Calculations on monoclinic Pb2TeO5 (C2/c) with r²SCAN yield a magnetic moment per atom of 0.00 μ_B/atom. Calculations on monoclinic LaCuSe2 (P21/c) with PBE yield a magnetic moment per atom of 0.00 μ_B/atom. Calculations on rhombohedral Ba2Ni3Te2O12 (R3) with r²SCAN+U yield a magnetic moment per atom of 0.00 μ_B/atom. Calculations on hexagonal Cs2GeF6 (P63mc) with PBE yield a magnetic moment per atom of 0.00 μ_B/atom. Calculations on cubic NeFe2F6 (Fm-3m) with r²SCAN+U yield a magnetic moment per atom of 0.00 μ_B/atom. Calculations on monoclinic WO2 with r²SCAN+U yield a magnetic moment per atom of 0.00 μ_B/atom. With r²SCAN+rVV10, we obtain for rhombohedral Ac2BiAs (R-3m) a magnetic moment per atom of 0.00 μ_B/atom. With r²SCAN, we obtain for hexagonal Pd2SnSb (P-6m2) a magnetic moment per atom of 0.00 μ_B/atom.